B3LYP-D4/C-PCM predicts that the second intermediate along the reaction coordinate for Ta–O cleavage by HF2⁻ in water (Ta2O5 modeled as a TaO(OH)2-OTaO(OH)2 cluster) (3 further explicit waters, etchant at 1 mol/L, a path on which the metal first binds the new group; at this point: with the bond whole and a new group other than water on the metal) has a length of the new Ta-F bond of 1.993 Å and an angle between the newly bound group and the leaving group at the reaction center of 162 °.
rev-vdW-DF2//r²SCAN+rVV10 predicts that the reaction OH* + tBuOH → OtBu* + H2O (surface group's replacement) on hydroxylated beta-Ga2O3 (010) surface with 5.8 terminal and 5.8 bridging OH groups per square nanometre (periodic surface cell, 1.37 nm²) (remark: not checked against measurements; the barrier may be largely the molecule's release from another site) has an activation barrier relative to the adsorbed state of 0.82 eV, a transition-state energy relative to the separated reactants of -0.06 eV, a reverse barrier from the adsorbed products of 0.71 eV and an overall reaction barrier, maximum energy rise from any state to a subsequent state, including product desorption of 0.82 eV.
r²SCAN molecular dynamics predicts that one impact of a neutral 5 eV Cl atom on amorphous SiO2 with 1.4 free OH per nm² (incident along the normal, on a line that passes 0.34 Å from O 0.6 Å below the top and 1.46 Å from Si 1.2 Å below the top, slab at 0 K, depths below the host's highest atom, negative above it) (remark: the total energy wasn't well conserved; one trajectory, not a mean; a learned potential made the glass) has a kinetic energy (KE) of the substrate atoms at a simulation time of 112.1 fs of 2.83 eV, a kinetic energy (KE) of the substrate atoms at a simulation time of 152.6 fs of 2.54 eV, a kinetic energy (KE) of the substrate atoms at a simulation time of 193.1 fs of 2.20 eV and a kinetic energy (KE) of the substrate atoms at a simulation time of 233.6 fs of 2.25 eV.
rev-vdW-DF2 predicts that HCO* on Cl-precovered Rh(211), 5.6 Cl nm⁻² (cell cross-section 1.07 nm^2) has a nearest surface Rh distance from adsorbate C of 2.07 Å, a nearest surface Rh distance from adsorbate O of 2.09 Å, a length of the C–H bond in the adsorbed state of 1.11 Å and a length of the C–O bond in the adsorbed state of 1.29 Å.
TASK predicts that Ga on Si's site near the interface of Si3N4 on the polar faces of Al0.25Ga0.75N (5.6 Å into the amorphous Si3N4 from interface 1, the metal face, (0001), of Al0.25Ga0.75N against Si3N4, at a site bonded to 4 N) (remark: one site in one model; includes a wider rearrangement of the stack; involves a charge at which the stack's own anions bond to each other; the same calculation in HSE06 missed its lab check) has an effective correlation energy U_eff at charge state 0 of 0.18 eV.
rev-vdW-DF2 gives RuOF4* on F-precovered Ru(0001), 11.8 F nm⁻² (cell cross-section 1.02 nm^2) (remark: this method missed its lab check on clean surfaces) a ΔE_ads (negative for stable adsorption) of -0.24 eV.
r²SCAN+rVV10 predicts that the etch reaction 1/2 Al2O3(s) + 3 HCl(g) + 2 NMe3(g) → AlCl3(NMe3)2(g) + 1.5 H2O(g) of periodic bulk crystal of Al2O3 (space group R-3c) has an overall reaction energy, normalised to the number of atoms removed of -1.18 eV.
r²SCAN+rVV10 predicts that a shorted capacitor of polar (Pca21) Hf0.5Zr0.5O2 (001) between Ti-ended TiN(111) electrodes (8 cation planes thick, ordered alloy, rock-salt TiN strained to fit the film, abrupt single-domain model, polarization counted from cubic fluorite, with 1/2 H added for each outermost cation at its top interface, polarized away from the top interface) (remark: not checked against measurements; the film became distorted at an interface) has a mid-film out-of-plane polarization as a fraction of the bulk value of 89 %.
rev-vdW-DF2//r²SCAN+rVV10 predicts that the clean rutile SnO2(110) surface after O → 2 F exchange at 3.1 O sites per nm² (1.29 nm^2 surface supercell) (remark: sensitive to the slab's thickness) has an E_vac(modified) − E_vac(unmodified), each relative to the potential deep in the slab of 1.13 eV.
B3LYP-D4/C-PCM predicts that the second intermediate in the aqueous cleavage of the Si-N bond of Si(NHSiH3)2(NH2)-NHSiH3 (a cluster model of silicon nitride) by OH⁻ with N(CH3)4⁺ (3 further explicit waters, etchant at 1 mol/L, its parts already together, associative path; at this point: adduct) has a Si–N distance to the leaving group of 2.153 Å, a length of the new Si-O bond of 1.747 Å and an angle between the newly bound group and the leaving group at the reaction center of 176 °.
DFT-PBEsol gives In migration by the vacancy mechanism in wurtzite BeO (space group P63mc) (path: the lowest for long-range travel within one plane, on Be's site, paired with a vacancy of Be, charge -1) (remark: a rival form or path lies close; not checked against measurements) a lowest principal component of the activation elastic dipole tensor, transition state minus the orientation average of the ground state (positive if the crystal expands) of -2.8 eV, a second-largest eigenvalue of the migration dipole tensor P_sad − ⟨P_gs⟩, ground state averaged over its orientations, positive sign for dilation of 1.8 eV and a ΔP_max, largest principal elastic dipole of the transition state after subtracting the orientation-averaged ground-state dipole (positive for dilatation of the crystal) of 12.0 eV.
r²SCAN with half a core hole gives an O atom (neighbours Zn at 1.96 Å (which has 4 O), In at 2.11 Å (5 O), In at 2.19 Å (6 O), In at 2.22 Å (6 O)) in In-Zn-O in the amorphous phase (In:Zn at. ratio 5:1) (melt-quench model no. 3, without defects, 1 eV smearing, energy calibration from the experimental ZnO peak position) (remark: such values missed their lab check; a learned potential made the glass) an O K-edge absorption onset at a cross section of 0.25 Mb of 532.00 eV, an O K-edge XAS centroid (528–548 eV) of 538.51 eV, an O K-edge XANES peak energy (peak 1 of 3) of 534.3 eV, an energy of the 2nd of 3 peaks in the O K-edge XANES of 536.5 eV and an O K-edge XANES peak position (peak 3 of 3) of 538.5 eV.
RPBE on r²SCAN geometries predicts that Pt migration by the vacancy mechanism in MoN (space group Pnma) (on Mo's site, paired with a vacancy of Mo, axes b < c < a, rich limits set by the pure elements or spontaneous vacancies, ignoring other compounds) (remark: the same calculation in r2SCAN missed its lab check; the perfect host can distort, which makes this less sure; a structure wasn't relaxed in its final electronic state; diffusion in real samples may be far faster) has a Q with thermal equilibrium vacancies (Mo-rich limit) of 2.55 eV and a Q with thermal equilibrium vacancies (N-rich limit) of 2.11 eV.
DFT (r2SCAN) predicts that an O atom (bonded to 2 In and 1 Zn at 1.92 to 2.07 Å) in amorphous In-Ga-Zn oxide (In:Ga:Zn = 2:1:2) (defect-free, quenched sample 7) (remark: such values missed their lab check; a learned potential made the glass) has a ¹⁷O NMR quadrupolar coupling parameter C_Q of 5.57 MHz and a quadrupolar asymmetry parameter η_Q of 0.19.
DFT-PBEsol gives the (3 3 -2) surface of MoSi2 (molybdenum disilicide) (C11b-type, unreconstructed (110)-vicinal step, edge termination ranked 3rd in PBEsol energy at mid-range chemical potentials (halfway between the pure-element limits), lowest-coordinated site Mo with CN = 5, −1 Si per step period vs. crystal plus terraces) (remark: not checked against measurements) a work function Φ of 3.87 eV.
DFT (r2SCAN) gives AlP (F-43m) with Ge replacing 3.12% of the P atoms (7.6×10²⁰ cm⁻³) (regular array of uncharged dopant atoms, r2SCAN-optimized cell of the undoped host, site point group -43m, spin-orbit effects omitted) (remark: not checked against measurements; another form is close in energy, and other methods may prefer it; its carriers are neither clearly free nor bound; the valence band edge is ill-defined) a calculated band centre of the minority-spin Ge p impurity band in the band gap above the VBM of 0.21 eV, a calculated bottom of the Ge p in-gap level in the minority-spin channel, referenced to the valence band maximum of -0.02 eV, a calculated top of the minority-spin Ge p level in the gap above the valence band edge of 0.40 eV, a filling of the minority-spin germanium p level in the gap of 70 % and a Ge projection of the minority-spin Ge p-like in-gap band of 31 %.